Within r2SCAN+rVV10, RbNaTaBr6 [P-31c] is found to have a Na NQCC (absolute value) of 0.604 MHz, a highest nuclear quadrupole resonance frequency of sodium of 0.305 MHz, an electric field gradient Vzz at Ta of 26.2 ×10²¹ V/m², a ηQ(Ta) of 0.03, a Ta NQCC (absolute value) of 2012 MHz and a highest nuclear quadrupole resonance frequency of tantalum of 431 MHz.

MnCr₆V₂ [C2/m] was studied in r²SCAN, where its Mn NQCC (absolute value) equals 16.4 MHz and its highest nuclear quadrupole resonance frequency of manganese equals 4.62 MHz.

AlPdNaF₆ [P3̄1c] was studied in r²SCAN, where its Al NQCC (absolute value) equals 1.07 MHz, its highest nuclear quadrupole resonance frequency of aluminum equals 0.322 MHz, its electric field gradient Vzz at F equals -7.78 ×10²¹ V/m² and its ηQ(F) equals 0.58.

NpIn₂SrF₈ [Pmmm] was studied in r2SCAN+U, where its In NQCC (absolute value) equals 69.7 MHz and its highest nuclear quadrupole resonance frequency of indium equals 11.4 MHz.

La3NiGa [C2/m] was studied in r²SCAN, where its Ga NQCC (absolute value) equals 12.1 MHz and its highest nuclear quadrupole resonance frequency of gallium equals 6.19 MHz.

Li2BaSnTe4 [I-42m] was studied in r2SCAN+rVV10, where its Ba NQCC (absolute value) equals 4.88 MHz, its highest nuclear quadrupole resonance frequency of barium equals 2.44 MHz, its electric field gradient Vzz at Sn equals 0.62 ×10²¹ V/m², its ηQ(Sn) equals 0.00, its electric field gradient Vzz at Te equals 49.2 ×10²¹ V/m² and its ηQ(Te) equals 0.00.

Within r²SCAN, CrLaAsO [P4/nmm] is found to have a Cr NQCC (absolute value) of 5.60 MHz, a highest nuclear quadrupole resonance frequency of chromium of 2.80 MHz, an electric field gradient Vzz at As of -0.51 ×10²¹ V/m², a ηQ(As) of 0.00, an As NQCC (absolute value) of 3.83 MHz and a highest nuclear quadrupole resonance frequency of arsenic of 1.91 MHz.

Within r²SCAN, GaInNa₂F₆ [R3] is found to have a Ga NQCC (absolute value) of 3.58 MHz and a highest nuclear quadrupole resonance frequency of gallium of 1.79 MHz.

Within r²SCAN, Ir₂Zr₂Ge [C2/c] is found to have a Ge NQCC (absolute value) of 25.0 MHz and a highest nuclear quadrupole resonance frequency of germanium of 4.15 MHz.

Ba2LaAg3O6 [P4/mmm] was studied in r²SCAN, where its La NQCC (absolute value) equals 9.37 MHz and its highest nuclear quadrupole resonance frequency of lanthanum equals 2.01 MHz.

SnGa₆In₂ [P3̄m1] was studied in r²SCAN, where its Ga NQCC (absolute value) equals 5.62 MHz, its highest nuclear quadrupole resonance frequency of gallium equals 2.84 MHz, its electric field gradient Vzz at Sn equals -7.55 ×10²¹ V/m² and its ηQ(Sn) equals 0.00.

Within r²SCAN, NbTaSi₄ [C2/m] is found to have a Nb NQCC (absolute value) of 6.60 MHz and a highest nuclear quadrupole resonance frequency of niobium of 1.09 MHz.

Within r²SCAN, BiBaBS₄ [C2/m] is found to have a Bi NQCC (absolute value) of 534 MHz, a highest nuclear quadrupole resonance frequency of bismuth of 86.9 MHz, an electric field gradient Vzz at B of 2.83 ×10²¹ V/m², a ηQ(B) of 0.06, a B NQCC (absolute value) of 2.78 MHz and a highest nuclear quadrupole resonance frequency of boron of 1.39 MHz.

Cu8Ga2Al [C2/m] was studied in r²SCAN, where its Al NQCC (absolute value) equals 0.841 MHz and its highest nuclear quadrupole resonance frequency of aluminum equals 0.227 MHz.

Within r²SCAN, AlGaCuHf [Pmmm] is found to have a Cu NQCC (absolute value) of 15.6 MHz, a highest nuclear quadrupole resonance frequency of copper of 7.95 MHz, an electric field gradient Vzz at Ga of 8.86 ×10²¹ V/m², a ηQ(Ga) of 0.09, a Ga NQCC (absolute value) of 36.6 MHz and a highest nuclear quadrupole resonance frequency of gallium of 18.3 MHz.

V₂TiCrO₁₀ [P4̄m2] was studied in r2SCAN+rVV10, where its Ti NQCC (absolute value) equals 17.2 MHz, its highest nuclear quadrupole resonance frequency of titanium equals 3.68 MHz, its electric field gradient Vzz at V equals -9.94 ×10²¹ V/m², its ηQ(V) equals 0.64, its V NQCC (absolute value) equals 12.5 MHz and its highest nuclear quadrupole resonance frequency of vanadium equals 2.56 MHz.